1. trigonal Nb₆Sn₃C₄ (0001) surface (P3̄1m): r2SCAN+rVV10 surface formation energy 0.6 J/m^2